DFT (LDA) gives the (0001) surface of In [P63/mmc] (5.4 Å film) an electronic density of states near the Fermi level (within about 0.2 eV) of 0.645 states/eV per atom.
DFT-PBEsol predicts that a (001)-cut slab of WGeSi (approximately 12 Å in thickness, {101}-oriented in the parent tetragonal frame, palladium in place of the outermost germanium) has an electronic density of states near the Fermi level (within about 0.2 eV) of 0.690 states/eV per atom.
DFT-r2SCAN predicts that the (010) surface of NbW₂Mo [Cmm2] (film thickness 4.5 Å) has an electronic density of states near the Fermi level (within about 0.2 eV) of 0.853 states/eV per atom.
DFT (LDA) predicts that a sheet of NbWS3Se [Cm] (1 layer) has an electronic density of states near the Fermi level (within about 0.2 eV) of 0.479 states/eV per atom.
DFT-PBE gives the (100) surface of Sc₂Ni₂In [P4/mbm] (film thickness 10.6 Å) (remark: doubtful) an electronic density of states near the Fermi level (within about 0.2 eV) of 0.645 states/eV per atom.
RPBE predicts that the (11-20) surface of copper gallium ditelluride [R-3m] (film thickness 8.1 Å) has an electronic density of states near the Fermi level (within about 0.2 eV) of 0.452 states/eV per atom.
vdW-DF-cx predicts that a (11-20)-cut slab of tungsten mononitride (approximately 7 Å thick, with Mo on the outermost W sites) has an electronic density of states near the Fermi level (within about 0.2 eV) of 0.546 states/eV per atom.
DFT-r2SCAN predicts that the (001) surface of CoAl₂ [I4/mmm] (film thickness 16.6 Å) has an electronic density of states near the Fermi level (within about 0.2 eV) of 0.643 states/eV per atom.
DFT-r2SCAN predicts that the (110) surface of inverse Heusler Mn₂RuSi (film thickness 4.0 Å) has an electronic density of states near the Fermi level (within about 0.2 eV) of 0.510 states/eV per atom, a spin polarization P close to the Fermi level of 19.25 % and a largest atomic spin magnetic moment of 3.825 μB.
PBE+rVV10L predicts that a two-dimensional (2D) nanosheet of Hf₂SSe₂Te [Pm] (number of layers: 4) (remark: doubtful) has an electronic density of states near the Fermi level (within about 0.2 eV) of 0.104 states/eV per atom.
DFT-PBEsol predicts that the (10-10) surface of Ti₂InN₃ [P-3m1] (film thickness 10.6 Å) has an electronic density of states near the Fermi level (within about 0.2 eV) of 0.296 states/eV per atom.
DFT-PBE predicts that the (11-20) surface of PtCuGaAs [P3m1] (film thickness 3.8 Å) has an electronic density of states near the Fermi level (within about 0.2 eV) of 0.534 states/eV per atom.
PBE+rVV10L gives the (001) surface of ZrSi2 [Cmcm] (5.5 Å film) an electronic density of states near the Fermi level (within about 0.2 eV) of 0.480 states/eV per atom.
RPBE gives a (10-10)-cut slab of ditantalum carbide (≈8-Å-thick layer) an electronic density of states near the Fermi level (within about 0.2 eV) of 0.810 states/eV per atom.
LDA+SOC gives the (0001) surface of elemental ruthenium (film thickness 4.3 Å) an electronic density of states near the Fermi level (within about 0.2 eV) of 1.390 states/eV per atom.
DFT-PBE predicts that the (11-20) surface of delta′-niobium(III) nitride (film thickness 8.9 Å) has an electronic density of states near the Fermi level (within about 0.2 eV) of 0.402 states/eV per atom.
DFT (LDA) predicts that the (0001) surface of hcp Ni [P63/mmc] (15.9 Å film) has an electronic density of states near the Fermi level (within about 0.2 eV) of 1.970 states/eV per atom, a spin polarization P close to the Fermi level of -81.62 % and a largest atomic spin magnetic moment of 0.627 μB.
DFT-PBE gives the (100) surface of W₃Ge₂Si₄ [Fmm2] (film thickness 6.9 Å) an electronic density of states near the Fermi level (within about 0.2 eV) of 0.621 states/eV per atom.
DFT-PBEsol gives the (110) surface of ordered Hf₀.₅Ti₀.₅Si₂ [F222] (film thickness 4.2 Å) an electronic density of states near the Fermi level (within about 0.2 eV) of 0.470 states/eV per atom.
DFT-PBE predicts that a (001) film of ZrC (about 9 Å thick, with Ta for the outermost Zr) has an electronic density of states near the Fermi level (within about 0.2 eV) of 0.198 states/eV per atom.
MS2 gives the (001) surface of rock-salt aluminium arsenide (film thickness 10.5 Å) an electronic density of states near the Fermi level (within about 0.2 eV) of 0.357 states/eV per atom.
DFT (LDA) gives the (100) surface of Co2NiSi6 [I4/mmm] (7.6 Å film) an electronic density of states near the Fermi level (within about 0.2 eV) of 0.530 states/eV per atom.
DFT-PBEsol gives the (10-10) surface of MnCu [R-3m] (film thickness 5.6 Å) (remark: doubtful) an electronic density of states near the Fermi level (within about 0.2 eV) of 1.305 states/eV per atom.
DFT-PBEsol gives the (001) surface of B32 sodium thallide (film thickness 11.2 Å) (remark: doubtful) an electronic density of states near the Fermi level (within about 0.2 eV) of 0.432 states/eV per atom.
DFT-PBE predicts that the (110) surface of L10 MnGa [P4/mmm] (5.7 Å film) has an electronic density of states near the Fermi level (within about 0.2 eV) of 0.830 states/eV per atom, a spin polarization P close to the Fermi level of 0.71 % and a largest atomic spin magnetic moment of 3.126 μB.
DFT-PBE predicts that the (111) surface of Cs₂TaCl₆ [Fm-3m] (film thickness 12.3 Å) has an electronic density of states near the Fermi level (within about 0.2 eV) of 1.044 states/eV per atom.
PW91 gives the (100) surface of CoPtGeSi [Pmn2₁] (film thickness 3.5 Å) an electronic density of states near the Fermi level (within about 0.2 eV) of 0.624 states/eV per atom.
DFT-PBE predicts that the (110) surface of bcc elemental iron [Im-3m] (film thickness 17.7 Å) has an electronic density of states near the Fermi level (within about 0.2 eV) of 0.991 states/eV per atom, a spin polarization P close to the Fermi level of 26.02 % and a largest atomic spin magnetic moment of 2.610 μB.
DFT-r2SCAN predicts that the (0001) surface of D019 Mg₀.₂₅Cd₀.₇₅ [P6₃/mmc] (film thickness 5.1 Å) (remark: doubtful) has an electronic density of states near the Fermi level (within about 0.2 eV) of 0.387 states/eV per atom.
DFT (LDA) gives NbW₂CN₂ [P-6m2] an electronic density of states near the Fermi level (within about 0.2 eV) of 0.286 states/eV per atom, a Hill-averaged shear modulus G_H of 259.2 GPa, a VRH-averaged elastic modulus E of 640.1 GPa, a second-order elastic constant C11 of 726.1 GPa, a second-order elastic constant C12 of 213.0 GPa and a second-order elastic constant C13 of 216.2 GPa.
WC gives RuRhGa₂ [Fm-3m] an electronic density of states near the Fermi level (within about 0.2 eV) of 0.283 states/eV per atom and an average band velocity magnitude at E_F of 7.742 10⁵ m/s.
PW91 gives cobalt monoboride [Pnma] (remark: doubtful) an electronic density of states near the Fermi level (within about 0.2 eV) of 0.173 states/eV per atom.